Computed values

tungsten digermanide in I4/mmm, Ru-on-W substitution, 1 of 9 replaced | DFT-r2SCAN | substitutional energy: 0.01 eV